an NbOI2-type monolayer of ZrOF2, lowest form kept from a search in a 1×2 cell, on the polar form's lattice, space group Pmma; r²SCAN+rVV10 (remark: not checked against measurements; it has no polar well; only roughly relaxed, and may have returned to the polar or another known form); relative energy vs. the polar state -165.00 meV per 8-atom cell; magnitude of the vacuum-level offset between its two sides 0.00 V; thickness from atomic positions (z_max − z_min) 3.57 angstrom
first intermediate in the aqueous cleavage of the Si-O bond of SiF3-OTi(OH)3 (a cluster model of a silicate of Ti) by OH⁻, 3 further explicit waters, etchant at 1 mol/L, associative path; at this point: adduct; ωB97M-V/SMD//B3LYP-D4; Si–O(leaving group) Wiberg bond index 0.70; IAO net charge q(Si) of the central atom 1.98 e; charge of the departing O atom in the intrinsic atomic orbital basis -0.89 e
β-trisilicon tetranitride, B_Si–Mg_Si pair, charge -2, spin 1/2, about Cs symmetry; DD-PBE0 on HSE06 geometries; summed spin population Σρ(B) -0.01 electrons; summed spin population Σρ(Mg) 0.00 electrons; summed spin population Σρ(N) 0.99 electrons; summed spin population Σρ(Si) 0.02 electrons
the aqueous equilibrium [Ag(C2H7NO)(H2O)]⁺ + C2H7NO ⇌ [Ag(C2H7NO)2]⁺ + H2O, ligand, in any protonation state: ethanolamine; LC-ωPBE-D3(BJ)/SMD//B3LYP-D4 with no outer waters (remark: the same calculation in ωB97M-V/SMD missed its lab check; the method's mean absolute error on like measurements is 10.4 log units); decadic logarithm of the complexation constant at 25 °C 6.4
hydroxylated rutile SnO2(110), with 4.7 terminal OH and 4.7 bridging OH per nm², reaction O-H* + O-Sn(OMe)3* → (O)2Sn(OMe)2* + MeOH (later ligand exchange; following O-H* + Sn(OMe)4 → O-Sn(OMe)3* + MeOH; the grafted Sn is bonded to one O and one OH of the surface), 1.29 nm² cell; HSE06-D3(BJ)//r²SCAN+rVV10 (remark: not checked against measurements; sensitive to the slab's thickness; the starting surface has a lower form); reaction energy to the separated products 0.91 eV; reaction energy to infinitely separated products (best site among those sampled) 0.93 eV; pre-desorption reaction energy (to adsorbed products) 0.17 eV; energy cost of desorbing the gaseous product from the surface 0.74 eV
HfO2 (Pca21), Zr on Hf's site next to interstitial O, charge -1, spin 1/2, about C1 symmetry, nucleus: Hf with 8 O at 2.02 to 2.88 Å, 2.88 Å from the atom with the most spin; r²SCAN on HSE06 geometries (remark: this charge is never the stable one; the electron may be partly the host's own; the isotropic part lacks core polarization); isotropic hyperfine coupling constant of ¹⁷⁷Hf -6.34 MHz; dipolar ¹⁷⁷Hf hyperfine coupling constant T (A∥ = a_iso + 2T) -0.29 MHz
Re diffusion along the coincidence interface of Mo(110) with Ti-terminated TiN(111), matched at 14:13 surface cells, rotated by 0.8°, TiN strained by 0.2% and -2.7%; RPBE (remark: the same calculation in r2SCAN missed its lab check; an idealized interface); energy of substitutional Re relative to the lowest-energy Re configuration there 0.00 eV; relative stability of the Re_Mo–V_Mo pair (energy above the most stable Re state there) 2.52 eV; relative energy of the Re interstitial or interstitialcy, referenced to the most stable Re state there 4.51 eV
orthorhombic nickel monosilicide (Pnma), As–N complex, with As substituting for Si and N sitting off-center in the Ni vacancy,, MnP type structure, 96-site supercell, 3.14 Å apart, on lattice sites 2.39 Å apart, sharing no host neighbours, N beside 3 Si and 1 Ni; DFT (r2SCAN); relaxation volume difference ΔΩ_rel (pair minus sum of isolated defects) -0.7 Å3; largest displacement among the host lattice atoms 0.44 angstrom; Bader charge on As -0.10 e; closest As-Ni contact 2.31 angstrom; displacement of As from the ideal lattice site 0.05 angstrom; Bader charge on N -2.18 e
Cu2Al3 (P-3m1); PBEsol on rescaled r²SCAN geometries (remark: not checked against measurements); area-normalized bulk ballistic conductance G_bal/A along [11-20] at room temperature 0.580 ×10¹⁵ S/m²
homogeneous gas-phase protolytic reaction between IrHF5 and H2 producing IrH2F4 and HF; PW6B95-D3(BJ)//ωB97X-D3(BJ) (remark: the same calculation in ωB97M-V missed its lab check on transition metals' reaction enthalpies; a species has a lower, rearranged form; strong spin-orbit coupling is left out); ΔH_r(T = 298 K) -147.9 kJ/mol
amorphous indium gallium oxide with an atomic In:Ga ratio of 1:2, In atom (bonded to 5 O; to 6 O without the defect; 3.34 Å from the defect) at interstitial H (charge -1; as H on metal; nearest metals Ga at 1.8 Å, In at 2.1 Å, In at 2.4 Å, In at 3.3 Å and Ga at 3.5 Å); DFT (r2SCAN) (remark: such values missed their lab check, which had only other elements; a learned potential made the glass; usually not the lowest form at this charge; includes a lasting rearrangement of the glass); ¹¹⁵In NQCC (C_Q) 393 MHz; η_Q 0.75
bare TiN(100) surface, N atom (bonded to 2 C and Zr, and to Ti of the surface; N-C 1.46 Å, N-Zr 2.20 Å, N-surface Ti 2.27 Å) of intact adsorbed ZrCp(NMe2)3, coverage 0.86 per nm²; r²SCAN ΔSCF on r²SCAN+rVV10 geometries (remark: not checked against measurements); core-level N 1s binding-energy shift (relative to N bonded to 2 C and Zr in gaseous ZrCp(NMe2)3, a mean over 3 such atoms, after adding the adsorbate-free surface's work function) -0.77 eV; initial-state part of the N 1s shift (relative to N bonded to 2 C and Zr in gaseous ZrCp(NMe2)3, a mean over 3 such atoms, after adding the adsorbate-free surface's work function) 1.19 eV; final-state (screening) part of the N 1s shift (relative to N bonded to 2 C and Zr in gaseous ZrCp(NMe2)3, a mean over 3 such atoms, after adding the adsorbate-free surface's work function) -1.96 eV
the reaction CH3CH2I* → CH2CH2I* + H* on Mo(110) precovered with 5.3 I per nm², 1.12 nm² cell; r²SCAN+rVV10//rev-vdW-DF2 (remark: not checked against measurements; the layer rearranges into a higher form than its reference, and a lower one may exist); surface reaction energy ΔE, each adsorbate in its own cell 0.40 eV
H3PO4-mediated In–O bond scission in the In2O3 model cluster InCl2(H2O)-OIn(OH)2(H2O) in water, 3 further explicit waters, etchant at 1 mol/L, a path on which the metal first binds the new group; LC-ωPBE-D3(BJ)/SMD//B3LYP-D4 (remark: this method missed its lab check; the change with temperature is unreliable; the metal has fewer neighbors than in many solids, so may react far more easily than its film; the metal may hold too few waters; ωB97M-V's barriers on metals are below measured ones; forms with a further bridge, which can be much lower, were left out); log10 k (Eyring, per bond, k in s⁻¹, 80 °C, 1 M etchant) 7.9; log10 k (Eyring, per bond, k in s⁻¹, 160 °C, 1 M etchant) 8.7
P-4m2 phase of GaAlAs2 in which magnesium substitutes for 12.5% of the aluminum atoms (1.4×10²¹ dopants per cm³), ordered alloy, periodic array of neutral dopants, at the undoped r2SCAN lattice, no spin-orbit coupling; HSE06 on r²SCAN geometries (remark: not checked against measurements); valence band maximum relative to the Fermi level in the undoped crystal with the same hole density and a uniform neutralising background 0.297 eV
elementary step cyclo[CCHCHCHCHCH]* → cyclo[CCCHCHCHCH]* + H* on the Si/Ti-terminated Ti5Si3(0001) surface; harmonic transition-state theory on optB88-vdW//rev-vdW-DF2 (remark: the same calculation in rev-vdW-DF2 missed its lab check on barriers; the program warned about an electronic state); log10 of the forward rate coefficient in s⁻¹ at 200 °C 7.6; log10 of the forward rate coefficient in s⁻¹ at 300 °C 8.6; log10 of the forward rate coefficient in s⁻¹ at 400 °C 9.3; log10 of the reverse rate constant in s⁻¹ at 300 °C, per site at unit coverages -6.4
magnesia, Hg_Mg, charge +2, spin 1, about Oh symmetry, nucleus: O with 5 Mg at 2.13 to 2.16 Å and 1 Hg at 2.15 Å, 2.15 Å from the atom with the most spin, mean of 6 alike; hybrid DFT (HSE06); ¹⁷O Fermi contact term -18.7 MHz; A_dip(¹⁷O) (A∥ = A_iso + 2A_dip) -21.1 MHz; ¹⁷O quadrupole coupling constant -7.26 MHz; quadrupolar asymmetry parameter η_Q 0.00; ∫(ρ↑ − ρ↓) dV over the atom's Voronoi cell 0.243 electrons; integrated s spin density inside the atomic PAW sphere 0.006 electrons
the fourth transition state in the aqueous cleavage of the Ge-O bond of Ge(OH)F2-OSiH3 (a cluster model of SiGe's oxide) by acid hydrolysis with H3O⁺, 3 further explicit waters, etchant at 1 mol/L, associative path; at this point: Ge-O breaks; B3LYP-D4/C-PCM; distance between the central Ge and the leaving O 2.873 angstrom; magnitude of the imaginary frequency ν‡ 58 cm⁻¹
otherwise clean Ge(001) surface in its 2×1 reconstruction under −3.0% in-plane strain, reaction SiH2Cl* → SiH2* + Cl* (decomposition of an adsorbed fragment; the group's Cl moves to a surface Ge atom that is three or more bonds from its site, and its Si atom bonds to a surface Ge atom that is two bonds from its site) at the two atoms of one dimer (Ge-SiH2Cl and Ge-Cl), 2.41 nm² cell; HSE06-D3(BJ)//r²SCAN+rVV10 (remark: r2SCAN+rVV10 missed its lab check on barriers; a higher saddle may lie on the way; a state with two lone dangling bonds may have a lower, spin-polarized form; other bonds change too; the reference surface relaxed to a lower form); energy barrier 1.38 eV; reverse activation barrier E_a(rev) 0.73 eV
elemental silicon, As_Si–Si_i pair, net spin 1 μB at charge 0 and 0 μB at charge -1; DFT (r2SCAN) (remark: it has rearranged away from the named sites; such energies were too low in their lab check); E_em^vert (e⁻ capture, initial q = 0) 0.14 eV; E_opt (vertical), electron photoionization to the conduction band from charge -1 0.35 eV; vertical emission energy for recombination of a valence band hole with the defect in charge state -1 0.42 eV; optical ionization energy (vertical) for hole detrapping from charge 0 0.63 eV
sinoite (disilicon dinitride oxide), Co_Si, charge -2, spin 3/2, about C1 symmetry; DD-PBE0 on HSE06 geometries; summed spin population Σρ(Co) 2.70 electrons; summed spin population Σρ(N) 0.17 electrons; summed spin population Σρ(O) 0.08 electrons; summed spin population Σρ(Si) 0.05 electrons
a shorted capacitor of tetragonal (P4mm) PbTiO3 (001) between Pt(001) electrodes, 17 cation planes thick, ending in PbO, fcc Pt strained to fit the film, abrupt single-domain model, with Ba in place of all the outermost cations at its top interface, polarized away from the top interface, planes counted from the interface that the polarization points away from; r²SCAN+rVV10 (remark: not checked against measurements); out-of-plane polar cation–anion displacement in cation layer 13 0.42 angstrom; out-of-plane polar cation–anion displacement in cation layer 14 0.32 angstrom; out-of-plane polar cation–anion displacement in cation layer 15 0.43 angstrom; out-of-plane polar cation–anion displacement in cation layer 16 0.32 angstrom; out-of-plane polar cation–anion displacement in cation layer 17 0.44 angstrom
amorphous-phase LaAlO3, reaction Al-O + HF → Al-F + H-O of one molecule with one Al-O bond, at one 1.76 Å bond picked for a low transition state, with the attacked Al bonded to 4 O, and the leaving O to 1 Al and 3 La at angles of 84°, 123° and 131° to the bond, before the molecule comes; r²SCAN+rVV10 (remark: a learned potential made the glass); q_Bader(attacked Al) 2.47 e; Bader charge on the leaving O atom -1.55 e
aluminium nitride, S_N–Va_N pair, in its lowest form at each charge; DFT (r2SCAN) (remark: not checked against measurements); relaxation volume in charge state 0 13.3 Å3; rate of change of formation energy with (001) in-plane biaxial tensile strain at charge 0 -228 meV/%; rate of change of the formation energy with uniaxial-stress tensile strain along [100], q = 0, lowest value over orientations -132 meV/%; strain derivative of the defect formation energy for uniaxial stress along [100] (tensile strain positive), charge state 0, maximum over defect orientations -38 meV/%